compound; space group; case; functional; remark; change in relaxed ideal work of fracture per H atom (energy at the new surface minus that in the bulk, negative if embrittling) [eV]; relative change in relaxed cleavage energy compared with the pristine crystal [%]; relaxed cleavage energy (sum over both faces) [J m⁻²]
titanium nitride (TiN); Fm-3m; (100) cleavage through a layer of interstitial H, H sheet, 2.79 per nm² or 1 per 4 primitive cells of the plane, charge-balanced cell, separation between atomic planes 2.12 Å apart, outermost atoms Ti and N on either side; RPBE on rescaled r²SCAN geometries; not checked against measurements; -2.02; -43.3; 1.158